When stannite-type CdCu<sub>2</sub>GeTe<sub>4</sub> is calculated with r2SCAN+rVV10, the electron effective mass m<sub>n</sub>* (density of states) is 0.32 m₀, the effective density of states in the conduction band at 300 K is 4.6e+18 cm^-3, the energy distance from the lowest conduction band to the next is 1.40 eV, the m<sub>h</sub> is 0.48 m₀, the m<sub>h</sub>* (DOS) is 1.3 m₀ and the effective density of states at the valence band edge at 300 K is 3.7e+19 cm^-3.
We ran r²SCAN on NbRh<sub>2</sub>Pd<sub>2</sub> intermetallic in Cmcm, No. 63 and found that its Nb 4d PDOS per atom integrated over occupied states is 4.0, its normalized first moment of the occupied Nb 4d projected density of states about E<sub>F</sub> is -3.14 eV, its Rh 4d PDOS per atom integrated over occupied states is 8.2, its normalized first moment of the occupied Rh 4d projected density of states about E<sub>F</sub> is -2.88 eV, its Pd 4d PDOS per atom integrated over occupied states is 9.3 and its normalized first moment of the occupied Pd 4d projected density of states about E<sub>F</sub> is -3.03 eV.
We ran r²SCAN on F<sub>6</sub>GaSb in C2/m, No. 12 and found that its D<sub>calc</sub> is 4.11 g/cm^3.
We ran r²SCAN on bismuth scandium oxide (BiSc<sub>2</sub>O<sub>2</sub>) in I4/mmm, No. 139 and found that its mean Bader effective charge Q<sub>B</sub> of Bi is -1.15 e, its mean Bader effective charge Q<sub>B</sub> of Sc is 1.95 e and its mean Bader effective charge Q<sub>B</sub> of O is -1.37 e.
We ran r²SCAN on Ni<sub>3</sub>Ga<sub>2</sub>Al<sub>2</sub> intermetallic in R-3m, No. 166 and found that its volume per atom is 13.0 Å3/atom.
We ran r²SCAN on Ac2O2Te in I4/mmm and found that its calculated E<sub>g</sub> is 2.65 eV.
When Na2LaNpS4 in P2/m is calculated with r²SCAN, the mean Bader effective charge Q<sub>B</sub> of Na is 0.87 e, the mean Bader effective charge Q<sub>B</sub> of La is 1.90 e, the mean Bader effective charge Q<sub>B</sub> of Np is 1.89 e and the mean Bader effective charge Q<sub>B</sub> of S is -1.38 e.
When CI<sub>3</sub>LiN<sub>2</sub>Sr<sub>2</sub> in Fd-3m, No. 227 is calculated with r2SCAN shifted to the HSE06 gap + SOC, the static refractive index n(0) is 1.99, the high-frequency dielectric constant is 3.97, the refractive index at 589 nm is 2.05, the Abbe number is 27, the threshold energy for direct absorption of 1 per micrometer is 5.24 eV and the calculated onset energy in excess of the band gap E<sub>g</sub> is 0.22 eV.